formula & space group & case & method & remark & result \\
\hline
ordered Si$_{0.5}$Ge$_{0.5}$ & P3m1, #156 & +2.25% shear strain between [1-100] and [0001] & PBEsol & - & mean distance to the closest neighbouring atom 2.387 Å; minimum first-shell coordination distance d$_{min}$ of Ge 2.386 Å; largest Ge–ligand distance in the first coordination shell 2.425 Å \\
spinel CdRh$_{2}$O$_{4}$ & - & on the lattice of ZnRh2O4 & PBE & - & mean distance to the closest neighbouring atom 2.032 Å; average nearest-neighbor distance at the 4-coordinate Cd site 2.121 Å \\
CuSnO$_{2}$ & - & 2D sheet, +0.8% uniaxial strain in its plane, at right angles to a shortest lattice vector & PBEsol & - & mean distance to the closest neighbouring atom 2.002 Å; z$_{max}$ − z$_{min}$ of the atomic positions 1.517 Å; minimum first-shell coordination distance d$_{min}$ of Cu 1.920 Å; largest Cu–ligand distance in the first coordination shell 1.938 Å; in-plane transverse strain -0.366 % \\
InAlO$_{3}$ & R32, #155 & on the lattice of InGaO3 & PBE & - & mean distance to the closest neighbouring atom 2.036 Å; average nearest-neighbor distance at the 6-coordinate Al site 2.016 Å \\
ordered K$_{0.5}$Na$_{0.5}$TaO$_{3}$ & P4/mmm, #123 & +2.4% biaxial strain in the (110) plane, other dimensions held & PBE & - & mean distance to the closest neighbouring atom 2.192 Å; minimum first-shell coordination distance d$_{min}$ of O 2.027 Å; largest O–ligand distance in the first coordination shell 2.072 Å \\
In$_{3}$Se$_{2}$S & - & 2D sheet, +1% biaxial strain in its plane & r2SCAN & - & mean distance to the closest neighbouring atom 2.610 Å; z$_{max}$ − z$_{min}$ of the atomic positions 5.356 Å; minimum first-shell coordination distance d$_{min}$ of In 2.548 Å; largest In–ligand distance in the first coordination shell 2.802 Å \\
CdIn2Se4 & I-42m & +2.4% biaxial strain in the (001) plane, other dimensions held & PBEsol & - & mean distance to the closest neighbouring atom 2.633 Å; minimum first-shell coordination distance d$_{min}$ of In 2.628 Å; largest In–ligand distance in the first coordination shell 2.628 Å \\
Si$_{3}$GeSn$_{2}$ & Imm2, #44 & +2% uniaxial strain along [010], other dimensions held & PBEsol & - & mean distance to the closest neighbouring atom 2.512 Å; minimum first-shell coordination distance d$_{min}$ of Si 2.423 Å; largest Si–ligand distance in the first coordination shell 2.601 Å \\
Hf$_{2}$Nb$_{2}$C$_{3}$N & R3m, #160 & on the lattice of Hf2Zr2C3N & LDA & - & mean distance to the closest neighbouring atom 2.282 Å; average nearest-neighbor distance at the 6-coordinate Nb site 2.280 Å \\
MoReS$_{3}$Se & Pmm2, #25 & +1.6% uniaxial strain along [010], other dimensions held & rev-vdW-DF2 & - & mean distance to the closest neighbouring atom 2.424 Å; minimum first-shell coordination distance d$_{min}$ of Mo 2.397 Å; largest Mo–ligand distance in the first coordination shell 2.546 Å \\
strontium aluminum niobate & P4/mmm, #123 & on the lattice of Sr2ScNbO6 & r2SCAN & - & mean distance to the closest neighbouring atom 2.146 Å; average nearest-neighbor distance at the 6-coordinate Al site 2.038 Å \\
Ni$_{3}$Sn$_{2}$Bi$_{2}$ & Cm, #8 & -3% biaxial strain in the (010) plane, other dimensions held & PBEsol & - & mean distance to the closest neighbouring atom 2.573 Å; minimum first-shell coordination distance d$_{min}$ of Bi 2.566 Å; largest Bi–ligand distance in the first coordination shell 2.735 Å \\
Ag2TaSbO6 & R-3 & +1.8% shear strain between [1-100] and [0001] & PBE & - & mean distance to the closest neighbouring atom 2.086 Å; minimum first-shell coordination distance d$_{min}$ of Sb 2.005 Å; largest Sb–ligand distance in the first coordination shell 2.023 Å \\
rhombohedral vanadium(III) oxide & - & +1.5% shear strain between [11-20] and [1-100] & PBEsol & - & mean distance to the closest neighbouring atom 1.946 Å; minimum first-shell coordination distance d$_{min}$ of V 1.945 Å; largest V–ligand distance in the first coordination shell 2.018 Å \\
hexagonal cadmium telluride & P6$_{3}$mc, #186 & +1.6% biaxial strain in the (0001) plane, other dimensions held & PBEsol & - & mean distance to the closest neighbouring atom 2.829 Å; minimum first-shell coordination distance d$_{min}$ of Cd 2.829 Å; largest Cd–ligand distance in the first coordination shell 2.833 Å \\
AgHgAsS3 & Cc & -4.5% biaxial strain in the (001) plane, other dimensions held & r2SCAN & - & mean distance to the closest neighbouring atom 2.314 Å; minimum first-shell coordination distance d$_{min}$ of S 2.239 Å; largest S–ligand distance in the first coordination shell 2.852 Å \\
ordered W$_{0.75}$Mo$_{0.25}$Te$_{2}$ & Pm, #6 & +2.25% shear strain between [001] and [100] & PBE+D3(BJ) & - & mean distance to the closest neighbouring atom 2.737 Å; minimum first-shell coordination distance d$_{min}$ of Te 2.704 Å; largest Te–ligand distance in the first coordination shell 2.810 Å \\
CdSe & P3221 & on the lattice of HgSe & PBE+D3(BJ) & doubtful: the cell may not be fully relaxed & mean distance to the closest neighbouring atom 2.683 Å; average nearest-neighbor distance at the 2-coordinate Cd site 2.683 Å \\
InPb$_{4}$Te$_{5}$ & I4/mmm, #139 & -3% uniaxial strain along [100], other dimensions held & r2SCAN & - & mean distance to the closest neighbouring atom 3.190 Å; minimum first-shell coordination distance d$_{min}$ of Pb 3.190 Å; largest Pb–ligand distance in the first coordination shell 3.283 Å \\
ordered In$_{0.25}$Ga$_{0.75}$As$_{0.5}$Sb$_{0.5}$ & Amm2, #38 & +4.5% biaxial strain in the (010) plane, other dimensions held & r2SCAN & - & mean distance to the closest neighbouring atom 2.629 Å; minimum first-shell coordination distance d$_{min}$ of Sb 2.657 Å; largest Sb–ligand distance in the first coordination shell 2.830 Å \\
ordered Ge$_{1.5}$Si$_{1.5}$N$_{4}$ & P-6, #174 & +3% uniaxial strain along [0001], other dimensions held & PBEsol & - & mean distance to the closest neighbouring atom 1.779 Å; minimum first-shell coordination distance d$_{min}$ of Ge 1.837 Å; largest Ge–ligand distance in the first coordination shell 1.864 Å \\
SrAg2ZrSn2 & R3m & +1.6% biaxial strain in the (0001) plane, other dimensions held & PBEsol & - & mean distance to the closest neighbouring atom 2.810 Å; minimum first-shell coordination distance d$_{min}$ of Sr 3.016 Å; largest Sr–ligand distance in the first coordination shell 3.509 Å \\
PdAu & Pm-3m, #221 & on the lattice of PdCu & PBEsol & - & mean distance to the closest neighbouring atom 2.566 Å; average nearest-neighbor distance at the 8-coordinate Au site 2.566 Å \\
triclinic CaGe$_{2}$O$_{5}$ & - & +3% uniaxial strain along [010], other dimensions held & PBE & - & mean distance to the closest neighbouring atom 1.873 Å; minimum first-shell coordination distance d$_{min}$ of O 1.786 Å; largest O–ligand distance in the first coordination shell 2.007 Å \\
ordered Sn$_{0.2}$Si$_{0.3}$Ge$_{0.5}$ & Imm2, #44 & +3% uniaxial strain along [010], other dimensions held & r2SCAN & - & mean distance to the closest neighbouring atom 2.477 Å; minimum first-shell coordination distance d$_{min}$ of Si 2.439 Å; largest Si–ligand distance in the first coordination shell 2.456 Å \\
ordered Sc$_{0.75}$Ga$_{0.25}$N & P4/mmm, #123 & on the lattice of Sc3InN4 & PBE & - & mean distance to the closest neighbouring atom 2.250 Å; average nearest-neighbor distance at the 6-coordinate Ga site 2.270 Å \\
PtRuNi2Si4 & Pm & +1.6% biaxial strain in the (001) plane, other dimensions held & PBE & - & mean distance to the closest neighbouring atom 2.381 Å; minimum first-shell coordination distance d$_{min}$ of Ni 2.333 Å; largest Ni–ligand distance in the first coordination shell 2.889 Å \\
Cu$_{4}$InAu$_{3}$Sn$_{4}$ & P4mm, #99 & +1.6% biaxial strain in the (001) plane, other dimensions held & PBE & - & mean distance to the closest neighbouring atom 2.750 Å; minimum first-shell coordination distance d$_{min}$ of Au 2.709 Å; largest Au–ligand distance in the first coordination shell 3.293 Å \\
zincblende zinc telluride & - & +2.4% biaxial strain in the (001) plane, other dimensions held & PBE & - & mean distance to the closest neighbouring atom 2.719 Å; minimum first-shell coordination distance d$_{min}$ of Zn 2.719 Å; largest Zn–ligand distance in the first coordination shell 2.719 Å \\
Sr$_{2}$HfSnO$_{6}$ & Fm-3m, #225 & at 3 GPa & r2SCAN & doubtful & mean distance to the closest neighbouring atom 2.197 Å \\
InSc3SeTe5 & - & sheet, on the lattice of BiSc3SeTe5 & PBEsol & - & mean distance to the closest neighbouring atom 2.850 Å; z$_{max}$ − z$_{min}$ of the atomic positions 7.170 Å; average nearest-neighbor distance at the 7-coordinate In site 3.281 Å \\
WTa$_{3}$N$_{4}$ & P2/m, #10 & on the lattice of WMo3N4 & PBE & - & mean distance to the closest neighbouring atom 2.178 Å; average nearest-neighbor distance at the 6-coordinate Ta site 2.187 Å \\